Computed values

VRuAs (space group P4/nmm); r²SCAN; E_f: -0.36 eV/atom
Na2SrCu2As2 (space group #194); r²SCAN; E_f: -0.60 eV/atom
HfCoH3 (space group #63); GGA-PBE; E_f: -0.37 eV/atom
Ni3Al (space group Fm-3m); r²SCAN; E_f: -0.35 eV/atom; vs experiment: Ni3Al (L1_2, Pm-3m): formation enthalpy -36.6 kcal/mol
Rb2MnV2O7 (space group #136); r2SCAN+U; E_f: -2.39 eV/atom
beryllium chloride (space group #164); vdW-DF3-opt2; E_f: -1.39 eV/atom; vs experiment: BeCl2 (phase not stated): formation enthalpy -512 kJ/mol, or -1.77 eV/atom (standard enthalpy, from Born-Haber cycle data)
Pd3Se2S4 (space group #15); r²SCAN; E_f: -0.31 eV/atom
LuMnN2 (space group #122); r²SCAN; E_f: -1.05 eV/atom